First-principles data

| crystal | system | method | remark | result |
|---|---|---|---|---|
| amorphous InGaO_x (In/Ga = 2/1) | O atom (bonded to 1 In and 2 Ga at 1.84 to 2.13 Å), defect-free, quenched sample 2 | LAK on r2SCAN geometries | such values missed their lab check; a learned potential made the glass | NQCC C_Q for ¹⁷O 5.03 MHz |
| low-density amorphous InGaZnO4 (5.24 g/cm³) | O atom (bonded to 3 In; 3.05 Å from the defect) at interstitial H (charge -1; as H on metal; nearest metals In at 1.7 Å, Ga at 2.7 Å, Zn at 3.0 Å, Zn at 3.3 Å and Ga at 3.5 Å) | r²SCAN | such values missed their lab check; a learned potential made the glass; usually not the lowest form at this charge | NQCC C_Q for ¹⁷O 4.36 MHz; quadrupolar asymmetry parameter ηQ 0.26 |
| In-Ga-Zn oxide (amorphous, 1:3:2 metal atomic ratio) | O atom (bonded to 1 Ga and 2 Zn at 1.85 to 1.95 Å), defect-free, quenched sample 1 | r2SCAN with semicore states | such values missed their lab check; a learned potential made the glass | NQCC C_Q for ¹⁷O 4.37 MHz |
| In-Ga-Zn oxide (amorphous, 1:1:4 metal atomic ratio) | O atom (bonded to 2 In and 2 Zn; 2.76 Å from the defect) at an O vacancy (charge +2; the missing O was bonded to 1 In, 1 Ga and 1 Zn; nearest metals In at 2.3 Å, Zn at 2.5 Å, Ga at 2.7 Å, In at 3.4 Å and In at 3.5 Å) | HSE06 on r2SCAN geometries | such values missed their lab check; a learned potential made the glass | NQCC C_Q for ¹⁷O 3.08 MHz |
| In-Ga-Zn oxide (amorphous, 1:3:6 metal atomic ratio) | O atom (bonded to 2 In and 2 Zn; 3.76 Å from the defect) at an O vacancy holding two H (charge 0; as two H on metals; the missing O was bonded to 1 In, 1 Ga and 2 Zn; nearest metals Ga at 1.8 Å, Zn at 1.8 Å, Zn at 2.5 Å, In at 2.9 Å and Zn at 3.5 Å) | LAK on r2SCAN geometries | such values missed their lab check; a learned potential made the glass; includes a lasting rearrangement of the glass | NQCC C_Q for ¹⁷O 2.18 MHz |
| In-Ga-Zn oxide (amorphous, 3:2:1 metal atomic ratio) | O atom (bonded to 2 In, 1 Ga and 1 Zn; to 1 In, 1 Ga and 1 Zn without the defect; 2.70 Å from the defect) at interstitial H (charge -1; as H on metal; nearest metals In at 1.7 Å, In at 2.0 Å, Ga at 2.6 Å, Ga at 2.7 Å and Ga at 3.5 Å) | r²SCAN | such values missed their lab check; a learned potential made the glass; usually not the lowest form at this charge | NQCC C_Q for ¹⁷O -4.00 MHz; quadrupolar asymmetry parameter ηQ 0.67 |
| In-Ga-Zn oxide (amorphous, 1:2:1 metal atomic ratio) | O atom (bonded to 1 In, 1 Ga and 1 Zn; 2.67 Å from the defect) at an O vacancy holding one H (charge -1; as H on metal; the missing O was bonded to 1 In and 2 Ga; nearest metals Ga at 1.9 Å, In at 2.5 Å, Ga at 2.7 Å, In at 3.0 Å and In at 3.6 Å) | r²SCAN | such values missed their lab check; a learned potential made the glass; metals trap two of the electrons, and in HSE06 such forms are almost never as stable as charge +1; includes a lasting rearrangement of the glass | NQCC C_Q for ¹⁷O 5.69 MHz; quadrupolar asymmetry parameter ηQ 0.35 |
| In-Ga-Zn oxide (amorphous, 2:1:1 metal atomic ratio) | O atom (bonded to 3 In at 2.10 to 2.23 Å), defect-free, quenched sample 6 | HSE06 on r2SCAN geometries | such values missed their lab check; a learned potential made the glass | NQCC C_Q for ¹⁷O 3.71 MHz |
| amorphous In-Ga-Zn oxide (In:Ga:Zn = 5:1:3) | O atom (bonded to 1 In, 1 Ga and 2 Zn; to 1 In, 1 Ga and 1 Zn without the defect; 2.48 Å from the defect) at interstitial H (charge -1; as H on metal; nearest metals Zn at 1.7 Å, Ga at 1.7 Å, Zn at 2.8 Å, Zn at 2.9 Å and Ga at 3.1 Å) | r²SCAN | such values missed their lab check; a learned potential made the glass; usually not the lowest form at this charge; includes a lasting rearrangement of the glass | NQCC C_Q for ¹⁷O -4.02 MHz; quadrupolar asymmetry parameter ηQ 0.88 |
| amorphous In-Ga-Zn oxide (In:Ga:Zn = 2:2:1) | O atom (bonded to 2 In and 2 Ga; 3.15 Å from the defect) at interstitial H (charge -1; as H on metal; nearest metals Zn at 1.6 Å, In at 1.9 Å, In at 3.0 Å, Zn at 3.3 Å and Zn at 3.3 Å) | LAK on r2SCAN geometries | such values missed their lab check; a learned potential made the glass; usually not the lowest form at this charge; includes a lasting rearrangement of the glass | NQCC C_Q for ¹⁷O -1.82 MHz |
| amorphous In-Ga oxide (In:Ga = 3:1) | O atom (bonded to 3 In and 1 Ga; 1.78 Å from the defect) at an O vacancy (charge +2; the missing O was bonded to 2 In and 1 Ga; nearest metals In at 2.1 Å, Ga at 2.4 Å, In at 2.8 Å, In at 3.1 Å and In at 3.5 Å) | LAK on r2SCAN geometries | such values missed their lab check; a learned potential made the glass; includes a lasting rearrangement of the glass | NQCC C_Q for ¹⁷O -2.26 MHz |
| amorphous Ga2O3 | O atom (bonded to 3 Ga; 3.45 Å from the defect) at interstitial H (charge +1; as a hydroxyl; nearest metals Ga at 2.4 Å, Ga at 2.5 Å, Ga at 2.6 Å, Ga at 2.6 Å and Ga at 2.7 Å) | HSE06 on r2SCAN geometries | such values missed their lab check; a learned potential made the glass | NQCC C_Q for ¹⁷O 6.74 MHz |
| In-Ga-Zn oxide (amorphous, 5:1:6 metal atomic ratio) | O atom (bonded to 3 In and 1 Zn at 2.08 to 2.27 Å), defect-free, quenched sample 3 | LAK on r2SCAN geometries | such values missed their lab check; a learned potential made the glass | NQCC C_Q for ¹⁷O 1.79 MHz |
| amorphous In-Zn oxide (In:Zn = 2:1) | O atom (bonded to 4 In at 2.08 to 2.28 Å), defect-free, quenched sample 2 | HSE06 on r2SCAN geometries | such values missed their lab check; a learned potential made the glass | NQCC C_Q for ¹⁷O 3.28 MHz |
| amorphous In-Ga oxide (In:Ga = 1:1) | O atom (bonded to 3 In and 1 Ga; 2.94 Å from the defect) at an O vacancy holding one H (charge -1; as H on metal; the missing O was bonded to 1 In and 2 Ga; nearest metals Ga at 1.9 Å, Ga at 2.0 Å, In at 2.2 Å, In at 3.1 Å and Ga at 3.2 Å) | HSE06 on r2SCAN geometries | such values missed their lab check; a learned potential made the glass; it may ionize in a larger cell; metals trap two of the electrons, and in HSE06 such forms are almost never as stable as charge +1 | NQCC C_Q for ¹⁷O 2.29 MHz |
| In-Ga-Zn oxide (amorphous, 3:1:1 metal atomic ratio) | O atom (bonded to 2 In and 1 Ga; 2.88 Å from the defect) at an O vacancy holding two H (charge +2; as one H on metal and a hydroxyl; the missing O was bonded to 2 In and 2 Zn; nearest metals In at 2.0 Å, Zn at 2.2 Å, In at 2.4 Å, Zn at 2.7 Å and Zn at 3.1 Å) | LAK on r2SCAN geometries | such values missed their lab check; a learned potential made the glass | NQCC C_Q for ¹⁷O 3.97 MHz |
| amorphous InZnO_x (In/Zn = 1/3) | O atom (bonded to 1 In and 3 Zn at 1.89 to 2.41 Å), defect-free, quenched sample 4 | HSE06 on r2SCAN geometries | such values missed their lab check; a learned potential made the glass; the sign means little, as η is near 1 | NQCC C_Q for ¹⁷O 1.36 MHz |
| amorphous form of In2O3 | O atom (bonded to 4 In at 2.07 to 2.21 Å), defect-free, quenched sample 3 | HSE06 on r2SCAN geometries | such values missed their lab check; a learned potential made the glass; the sign means little, as η is near 1 | NQCC C_Q for ¹⁷O 2.99 MHz |
| amorphous GaZnO_x (Ga/Zn = 1/5) | O atom (bonded to 1 Ga and 3 Zn; 3.78 Å from the defect) at interstitial H (charge -1; as a hydroxyl; nearest metals Zn at 2.2 Å, Ga at 2.3 Å, Zn at 2.5 Å, Zn at 2.6 Å and Zn at 2.7 Å) | LAK on r2SCAN geometries | such values missed their lab check; a learned potential made the glass; metals trap two of the electrons, and in HSE06 such forms are almost never as stable as charge +1; includes a lasting rearrangement of the glass | NQCC C_Q for ¹⁷O -1.97 MHz |
| In-Ga-Zn oxide (amorphous, 4:1:1 metal atomic ratio) | O atom (bonded to 3 In at 2.04 to 2.15 Å), defect-free, quenched sample 1 | r²SCAN | such values missed their lab check; a learned potential made the glass | NQCC C_Q for ¹⁷O 5.31 MHz; quadrupolar asymmetry parameter ηQ 0.72 |
| amorphous InZnO_x (In/Zn = 1/2) | O atom (bonded to 1 In and 3 Zn; 3.08 Å from the defect) at interstitial H (charge -1; as a hydroxyl; nearest metals Zn at 2.5 Å, Zn at 2.5 Å, Zn at 2.7 Å, In at 2.9 Å and Zn at 3.1 Å) | r²SCAN | such values missed their lab check; a learned potential made the glass; it may ionize in a larger cell; metals trap two of the electrons, and in HSE06 such forms are almost never as stable as charge +1; includes a lasting rearrangement of the glass | NQCC C_Q for ¹⁷O 2.94 MHz; quadrupolar asymmetry parameter ηQ 0.25 |
| In-Ga-Zn oxide (amorphous, 10:1:1 metal atomic ratio) | O atom (neighbours In at 2.07 Å (which has 5 O), In at 2.12 Å (5 O), In at 2.16 Å (5 O); 2.6 Å from the defect) at an O vacancy (charge +2; the missing O was bonded to 3 In and 1 Zn; nearest metals Zn at 2.3 Å, In at 2.3 Å, In at 2.4 Å, In at 2.7 Å and Zn at 3.1 Å) | LAK on r2SCAN geometries | such values missed their lab check; a learned potential made the glass | NQCC C_Q for ¹⁷O 4.40 MHz; quadrupolar asymmetry parameter ηQ 0.28 |